First-principles data

Compound, Symmetry, Case, Method, Remark, Result
ordered Mg0.8Zn0.2O, C2/m, "vacant O site, site 4i at 0.4 0 0.1", r²SCAN with HSE06 band edges, further charges may be stable, unpaired electrons (charge +2) 0.00; unpaired electrons (charge +1) 1; unpaired electrons (charge 0) 0.00
Ba2IrPtZn6, Fm-3m, "(100) face, top layer Ba2Zn2, then IrPtZn4 and, on the other side, top layer IrPtZn4, then Ba2Zn2", DFT (r2SCAN), -, mean surface energy 1.00 J/m²; mean tensile surface stress averaged over directions 1.0 N/m
InAlTe3, Cc, Dy-on-In substitution, r²SCAN+rVV10 with HSE06 band edges, -, zero phonon line (hole capture at charge -2) 1.12 eV; relaxation energy (hole capture at charge -2) 0.65 eV; mean phonon energy (hole capture at charge -2) 7 meV; lower bound on the Huang Rhys factor (hole capture at charge -2) 87.5; classical barrier to nonradiative capture (hole capture at charge -2) 0.09 eV; emission peak if radiative (hole capture at charge -2) 0.47 eV
BaCuO2(O2), P-1, "(001) surface, ending in O over BaO", DFT (r2SCAN), -, surface energy 0.33 J/m2
LaGaTe2, P21/m, "N-on-Te substitution, site 2e at 0.7 0.25 0.42, in the growth that favours it most", r²SCAN+rVV10 with HSE06 band edges, -, formation energy with Fermi level in mid gap 2.52 eV
alpha-hexacelsian (BaAl2Si2O8), -, "(0001) face, top layer half a layer of Ba, then 3 O, from the bulk band edges", hybrid DFT (HSE06), -, electron affinity -0.43 eV
RbGaCr2O8, C2/m, P on Cr's site, r²SCAN with HSE06 band edges, -, transition level above valence band (0/-1) 1.55 eV; transition level below conduction band (0/-1) 2.22 eV
Sn2Sb2Te5, P-3m1, -, r²SCAN+rVV10, -, layer thickness between outermost nuclei 14.74 Å; layer strain when freed -0.4 %; layer spacing in the crystal 17.59 Å; shortest contact between layers 3.84 Å
zinc-blende GaAs, F-43m, "Sb on Ga's site, in the growth that favours it most", r²SCAN with HSE06 band edges, -, formation energy with Fermi level at valence band top (charge +2) 0.31 eV; formation energy with Fermi level at valence band top (charge +1) 0.93 eV; formation energy with Fermi level at valence band top (charge 0) 1.97 eV; formation energy with Fermi level at valence band top (charge -1) 3.74 eV; formation energy with Fermi level at valence band top (charge -2) 5.58 eV
La2GaN3, C2/c, "Ga-on-La antisite defect, site 8f at 0.24 0.21 0.85, in equilibrium with the phases into which the crystal would decompose", r²SCAN with HSE06 band edges, further charges may be stable, formation energy with Fermi level at valence band top (charge +2) 2.58 eV; formation energy with Fermi level at valence band top (charge +1) 2.17 eV; formation energy with Fermi level at valence band top (charge 0) 2.23 eV; formation energy with Fermi level at valence band top (charge -1) 4.26 eV; formation energy with Fermi level at valence band top (charge -2) 6.33 eV; formation energy with Fermi level at valence band top (charge -3) 9.29 eV
Cu5Sc5O13, P1, "(211) face, top layer O, then 2 O, from the bulk band edges", hybrid DFT (HSE06), -, electron affinity 5.05 eV
kotulskite (PdTe), -, dilute Si impurity, DFT (r2SCAN), it replaces Te, heat of solution at saturation 0.74 eV; change of volume -8.7 Å³ per solute atom
B1 ScN, -, "neutral vacant N site, N-rich", DFT (r2SCAN), -, formation energy 3.27 eV
PbTi3O7, P21/m, Ti interstitial, r²SCAN with HSE06 band edges, further charges may be stable, emission width at 300 K (hole capture at charge +3) 0.59 eV
La3ScO6, R-3, "(01-12) face, top layer O (out of LaO2), then LaO (out of LaO2) and La, from the bulk band edges", DFT (r2SCAN), -, electron affinity 1.04 eV
Li4SrP2, R-3m, S-on-P substitution, r²SCAN with HSE06 band edges, -, transition level above valence band (+1/0) 1.62 eV; transition level below conduction band (+1/0) 0.03 eV